Simulation summary

tetragonal P4mm PbTiO3(001) ferroelectric capacitor with Pt(001) electrodes under short-circuit boundary conditions, 17 cation planes thick, ending in TiO2, fcc Pt strained to fit the film, abrupt single-domain model, with Zr in place of all the outermost cations at its top interface / LDA on r2SCAN+rVV10 geometries (remark: not checked against measurements) / energy difference between the polarities (polarized up minus down) -0.82 J/m²
wurtzite Al0.67Sc0.33N(0001) film sandwiched between two Pt(111) electrodes under short-circuit boundary conditions, 8 cation planes thick, ordered alloy with zigzag chains of the rarer cation, fcc Pt strained to fit the film, abrupt single-domain model, with 1/3 N removed for each outermost cation at its top interface / spin-polarized r2SCAN+rVV10 on geometries relaxed without spin (remark: not checked against measurements) / energy difference between the polarities (polarized up minus down) 0.59 J/m²
a shorted capacitor of polar (Pca21) Hf0.5Zr0.5O2 (001) on W(110) and under Mo(110), 8 cation planes thick, ordered alloy, bcc W and bcc Mo strained to fit the film, abrupt single-domain model, polarization counted from cubic fluorite / PBEsol on r2SCAN+rVV10 geometries (remark: not checked against measurements) / energy difference between the polarities (polarized up minus down) 0.14 J/m²
shorted FeCAP made of (111)-oriented Pca21 Hf0.5Zr0.5O2 and Ru(0001) electrodes, 6 cation planes thick, ordered alloy, hcp Ru strained to fit the film, abrupt single-domain model, polarization counted from cubic fluorite, with 1/2 O removed and 1/2 N added for each outermost cation at its top interface / PBEsol with a finer k-mesh on r2SCAN+rVV10 geometries (remark: not checked against measurements) / energy difference between the polarities (polarized up minus down) -0.26 J/m²
a shorted capacitor of polar (Pca21) Hf0.5Zr0.5O2 (001) between W(110) electrodes, 8 cation planes thick, ordered alloy, bcc W strained to fit the film, abrupt single-domain model, polarization counted from cubic fluorite, with Nb in place of all the outermost cations and 1/2 O added for each outermost cation at its top interface / PBEsol with a finer k-mesh on r2SCAN+rVV10 geometries (remark: not checked against measurements) / energy difference between the polarities (polarized up minus down) -0.59 J/m²
tetragonal BaTiO3(001) film (space group P4mm) between two short-circuited RuO2-terminated SrRuO3(001) electrodes, 17 cation planes thick, ending in BaO, cubic perovskite SrRuO3 strained to fit the film, abrupt single-domain model, with Ca in place of all the outermost cations at its top interface / r2SCAN+rVV10 (remark: not checked against measurements) / energy difference between the polarities (polarized up minus down) -0.01 J/m² / voltage on the top electrode that makes both polarities equally stable (to first order) 0.02 V
a shorted capacitor of tetragonal (P4mm) KNbO3 (001) between TiC(001) electrodes, 16 cation planes thick, ending in NbO2 below and KO above, rock-salt TiC strained to fit the film, abrupt single-domain model / PBEsol on r2SCAN+rVV10 geometries (remark: not checked against measurements; the electrode is strained by up to 8.1%) / energy difference between the polarities (polarized up minus down) 0.02 J/m²
shorted FeCAP made of (001)-oriented Pca21 Hf0.5Zr0.5O2 and Mo(110) electrodes, 8 cation planes thick, ordered alloy, bcc Mo strained to fit the film, abrupt single-domain model, polarization counted from cubic fluorite, with Nb in place of all the outermost cations and 1/2 O added for each outermost cation at its top interface / PBEsol with a finer k-mesh on r2SCAN+rVV10 geometries (remark: not checked against measurements) / energy difference between the polarities (polarized up minus down) -0.64 J/m²